{"compound": "ZnBe4O5", "space_group": "P2_1, No. 4", "method": "DFT-r2SCAN", "density [g/cm³]": 3.93, "energy above competing phases [meV/atom]": 36, "cohesive energy [eV/atom]": 5.76}
{"compound": "Tl2PbGeS4", "space_group": "Cc, No. 9", "method": "r2SCAN+rVV10", "remark": "the crystal is unstable", "energy given off on taking up O2 [eV per molecule]": 4.33}
{"compound": "Ti2MoCu2", "space_group": "I4/mmm", "system": "element: H", "method": "DFT-r2SCAN", "mean binding energy of the H that fills it [eV]": 0.30}
{"compound": "NaCu3S3", "space_group": "P3m1, No. 156", "system": "NSP calculation", "method": "DFT-r2SCAN", "density [g/cm³]": 4.19, "cohesive energy [eV/atom]": 3.55, "states at Fermi level [per eV per atom]": 0.707}